DFT results

Hf on La's site next to a vacancy of O in hexagonal La2O3 (P-3m1) (charge -2, spin 3/2, on the O site with 4 La at a mean 2.39 Å, about C3v symmetry, nucleus: La with 7 O at 2.36 to 2.80 Å, 3.69 Å from the atom with the most spin) was studied in r2SCAN on HSE06 geometries (remark: hardly checked against measurements for such a metal; the ground state is unsure; the orbital term is left out, and may be large; the isotropic part lacks core polarization), where its ¹³⁹La isotropic hyperfine coupling constant equals 58.9 MHz and its lanthanum-139 axial hyperfine parameter b (with A∥ = a + 2b) equals 6.48 MHz.
The reaction Hf-O + NH3 → Hf-NH2 + H-O of one molecule with one Hf-O bond in amorphous HfAl2O5 (at one 3.89 Å bond picked for a low transition state, with the attacked Hf bonded to 6 O, and the leaving O to 1 Al and 2 Hf at angles of 64°, 67° and 134° to the bond) was studied in r2SCAN on r2SCAN+rVV10 geometries (remark: not checked against measurements; a learned potential made the glass; other bonds change too; the search is unsure in glasses with a metal; counted from a lower form of the glass), where its energy of the unreacted molecule adjacent to the bond vs. the isolated molecule and guest-free glass equals -0.23 eV.
An added P atom (bonded to 3 Si at 2.24 to 2.30 Å; 0.9 Å into the Si from the interface) at a Si dangling bond (backed by three Si, a model of the Pb1 centre) with P in place of the Si (charge 0; 0.9 Å into the Si from the interface) in a stack of Si4O5N2/Si(001) was studied in PBEsol ΔSCF on HSE06 geometries (remark: atoms' shifts narrowly missed their lab check; one small model of the interface), where its Si-VBM-referenced P 2p3/2 binding energy Eb with single-line calibration to experiment equals 128.76 eV.
Within HSE06 (relaxed in HSE06), oxygen vacancy in amorphous mixed In–Sn oxide, metal ratio In:Sn = 1:1 (mean over sites) (remark: a learned potential made the glass; not checked against measurements) is found to have a smallest single-jump barrier for the vacancy to move, charge +2 of 0.64 eV.
the gas-phase conversion of GeCl(NH2)3 to Ge(NH2)4 via protonolysis by NH3 with release of HCl was studied in ωB97X-D3(BJ), where its entropy of the singlet transition state for step 1 of 2 relative to the separated reactants at 298 K and 1 bar equals -169.6 J/(mol K) and its ΔE_ZPE (separated reactants → transition state of singlet step 1 of 2) equals 14.6 kJ/mol.
Within r²SCAN, a Ga atom (bonded to 4 O; 3.85 Å from the defect) at an O vacancy with one H 4.2 Å away (charge -1; as H on metal; the missing O was bonded to 4 Zn; the metals nearest to the vacant site are Zn at 1.5 Å, Zn at 1.7 Å, In at 2.1 Å, Zn at 2.7 Å and Zn at 3.3 Å) in amorphous In-Ga-Zn oxide (In:Ga:Zn = 1:1:4) (remark: not checked against measurements; a learned potential made the glass; it may ionize in a larger cell; metals trap two of the electrons, and in HSE06 such forms are almost never as stable as charge +1; without the cell's charged background, about 0.2 eV higher per unit of positive charge; with the core hole its sign may differ) is found to have an initial-state ΔBE(Ga 1s) vs. the Ga mean in the defect-free film of 0.12 eV and a defect-induced initial-state shift in the Ga 1s binding energy of the same atom of 0.05 eV.
An O atom (bonded to 4 In at 2.11 to 2.33 Å) in a-In-Zn-O (cation ratio In:Zn = 5:1) (defect-free, quenched sample 6) was studied in r²SCAN (remark: such values missed their lab check; a learned potential made the glass), where its ¹⁷O C_Q equals 2.45 MHz and its EFG asymmetry parameter η equals 0.33.
a Pca2_1 ZrO2 (111) slab in vacuum (6 cation layers) (polar axis c, with 1 × (OH⁻ added on the positive face and H⁺ added on the negative face), doped with 2 Y for Zr and 1 O vacancy per 46 Å² cell, dopants in the outermost cation layer at the polarization's positive face) was studied in PBEsol on r2SCAN+rVV10 geometries (remark: not checked against measurements; includes a lasting rearrangement of the host), where its ΔE_sol (host + bixbyite Y2O3 → doped host + monoclinic ZrO2) equals -0.758 eV per Y.
One He atom in non-crystalline Na2Si2O5 (at one cell's bottleneck, in a ring of 4 Na, 1 Si and 5 O atoms, centred 1.21 Å from the nearest atom of the undisturbed glass, closest contact He to Na 1.92 Å) was studied in r2SCAN+rVV10 (remark: a learned potential made the glass; bonds of the glass change), where its hopping distance for the barrier crossing equals 5.0 Å, its max net atomic shift over the hop (glass atoms only) equals 0.3 Å, its saddle-point energy of that single hop relative to its higher-energy endpoint (lower-precision settings) equals 0.13 eV and its diffusion barrier of that individual hop from its more stable site, with coarser settings equals 0.62 eV.
The band of the Si-O stretch of OH bonded to Si (mixed with the bend of OH bonded to Ga and In; bend of OH bonded to two Zn; one mode per cell) at the reacting site after the step O-SiH3* + H2O → O-SiH2(OH)* + H2 (earlier: SiH3(NiPr2) binds at O-H and loses NiPr2 as HNiPr2) on amorphous InGaZnO4 with 6.9 OH per nm² (1.2 nm² cell) was studied in r2SCAN+rVV10 (remark: such values missed their lab check in r2SCAN+rVV10; one small patch, and a learned potential made the glass; the product may have lower forms), where its harmonic vibrational wavenumber ν̃ equals 906 1/cm.
Within harmonic transition-state theory on r2SCAN+rVV10//rev-vdW-DF2, dissociation of adsorbed SiH3N(CH3)2 into SiH2N(CH3)2* and H* on Si-terminated CoSi2(111) bearing 1.3 ⁱPr-amd per nm² (1.49 nm² cell, iPr-amd: N,N'-diisopropylacetamidinate) (remark: the same calculation in rev-vdW-DF2 missed its lab check on clean surfaces' barriers; any barrier to entering the layer is left out; may be too fast, as any rise to the separated fragments isn't counted) is found to have a decadic logarithm of the reactive sticking coefficient at 300 °C in the absence of blocking by the layer of -5.8.
Within transition-state theory on r2SCAN+rVV10, one CO2 molecule in non-crystalline TiSi2O6 (remark: not checked against measurements; a learned potential made the glass; may hold only below about 10^3 Pa; for the intact gas, which may also react with the glass; uncertain by an order of magnitude or more; a real film may be far more permeable; in some cells counted from a lower form of the glass) is found to have a 5-cell median of log₁₀ permeability at 25 °C in the dilute limit, with permeability in mol·m/(m²·s·Pa) of -30.7.